Computed values

We ran HSE06 on the (010) surface of Mg2Ir3Zn3 (Amm2, #38) (5.9 Å film) and found that its calculated energy band gap is 0.00 eV.

When ScHfIrCo (F-43m, #216) is calculated with AM05, the density of states N(E) averaged over approximately E_F ± 0.4 eV is 0.729 states/eV per atom and the largest atomic spin magnetic moment is 0.000 μ_B.

We ran AM05 on Sb_Te (next to 2 Cd and 2 Zn) in Cd3Zn2SeTe4 (F222, #22) (1 in 12) (remark: doubtful: it includes the strain energy of another functional's geometry) and found that its substitution energy E_sub is 1.57 eV.

When Sr2LaTe3 (P-3m1, #164) is calculated with PET-MAD-S 1.6 (machine-learned potential), the lowest zone-centre optic mode frequency (negative when imaginary) is 58.36 cm-1.

We ran PBEsol on CaMnRuGe2 (I-4m2, #119) and found that its lattice constant a is 4.009 Å, its unit-cell edge length c is 10.73 Å, its ρ is 6.576 g/cm^3, its mean nearest-neighbour distance is 2.570 Å and its shortest interatomic distance d_min is 2.433 Å.

When the (100) surface of YPt2Cu2 (I4/mmm, #139) (7.5 Å film) is calculated with HSE06, the work function Φ is 3.95 eV.

We ran PBEsol on neutral V_Zr in CaZrFe4Si4 (P4/mmm, #123) (40-atom cell, from the pure elements) and found that its formation energy E_f is 5.03 eV.

When Cu3AlTe4 (P-43m, #215) is calculated with HSE06, the density of states N(E) averaged over approximately E_F ± 0.4 eV is 0.439 states/eV per atom.